Computed values

We ran r²SCAN+rVV10 on PbSe6Br2 (C2/m) and found that its exfoliation energy is 18.2 meV/Å², its exfoliation energy is 82 meV/atom and its layer ionisation energy is 5.87 eV. When the (11-1) surface plane of AgInTeSe (Cc) (top layer Ag, then Se and, on the other side, top layer Te, then In, Te and In) is calculated with r²SCAN+rVV10, the mean surface energy is 0.42 J/m² and the mean tensile surface stress averaged over directions is 0.2 N/m.